Calculated properties

At the DD-PBE0 on HSE06 geometries level, a Hf-on-Al substitution next to a Hf-on-Al substitution (HfAl–HfAl) in alpha-aluminum(III) oxide (charge 0, spin 1, about Ci symmetry, nucleus: Al with 6 O at 1.77 to 2.03 Å, 3.32 Å from the atom with the most spin, mean of 2 alike) (remark: the ground state is unsure; the isotropic part lacks core polarization) shows an isotropic ²⁷Al HFCC of 13.9 MHz and a ²⁷Al anisotropic hyperfine constant b (A∥ = a + 2b) of 0.92 MHz.
At the r²SCAN on HSE06 geometries level, a Zn-on-Al substitution next to a Ti-on-Al substitution (ZnAl–TiAl) in aluminium nitride (AlN) (charge +1, spin 1/2, about Cs symmetry, nucleus: Al with 4 N at 1.87 to 1.91 Å, 1.91 Å from the atom with the most spin) (remark: the isotropic part lacks core polarization) shows an isotropic ²⁷Al HFCC of -21.8 MHz and a ²⁷Al anisotropic hyperfine constant b (A∥ = a + 2b) of 0.96 MHz.